Calculated properties

According to PBE0@PBE, Mg6S5Se [P3m1] (-1% biaxial strain in the (10-10) plane) has a calculated minimum vertical band gap of 4.469 eV.
According to GFN1-xTB (tight binding), WRu11 [R32] has an elastic modulus C44 of 134.4 GPa.
According to revPBE+D3(BJ), AgSbOTe [P3m1] has a DOS near EF (about ±0.4 eV) of 0.406 states/eV per atom.
According to HSE06@PBE, Al6Ga2P7N [Cm] has a calculated minimum vertical band gap of 1.323 eV.
According to DFT (PBE), GaB2As2Sb [P3m1] has a frequency of the lowest Γ-point optical mode (negative values denote imaginary frequencies) of 67.64 cm^-1.
According to DFT (PBE), ScAlNb2O8 [Cm] (at the lattice parameters of LuAlNb2O8) (remark: doubtful) has a hole eff. mass (directional harmonic avg.) of 5.185 mₑ.
At the r2SCAN+D3(BJ) level, CuPt-ordered Ga2PAs [R3m] (uniaxial strain ε = +1.5% along [11-20]) shows an E_strained − E_unstrained of 2.024 meV per atom and a tension-positive uniaxial stress of 2.005 GPa.
At the DFT (PBE) level, GaAl2Sb3 [Imm2] (uniaxial strain ε = -1% along [010]) (remark: doubtful) shows an electron effective mass m* of 0.14 mₑ.
According to DFT (PBEsol), AlGaAs2 [P3m1] (at the lattice parameters of AlGaP2) has an avg. NN distance rNN of 2.360 Å and a mean bond length between the As site and its 4 nearest neighbours of 2.362 Å.
According to DFT (PBE), Sn3SiO8 [Cmmm] (+3% (100) biaxial strain, out-of-plane dimension fixed) has a calculated E_gap of 0.49 eV.
At the PBE+U level, ScCu2GaO4 [P-3m1] (uniaxial strain ε = -0.8% along [0001]) shows an atomic volume of 12.3 Å³/atom.
According to MACE-MPA-0 (machine-learned potential), CrTi5ZrN7 [I4mm] (applied [001]–[100] shear of +1.2%) has an E_strained − E_unstrained of 0.414 meV per atom and a shear stress component of 1.110 GPa.
According to HSE06@PBE, a nanosheet of InGaSe2 (at the lattice parameters of InGaS2) (remark: doubtful) has an ionization potential (IP) of 5.92 eV.
At the revPBE level, Fe3O4 [F-43m] shows a calculated E_gap of 0.00 eV.
According to DFT (PBE), InPS3 [Immm] (remark: doubtful) has a unit-cell parameter b of 8.109 Å.
At the PET-OMat-S (machine-learned potential) level, Ru2MoNi [P2/m] (remark: without LO-TO splitting) shows a maximum zone-center phonon frequency (no LO-TO splitting) of 264 cm^-1.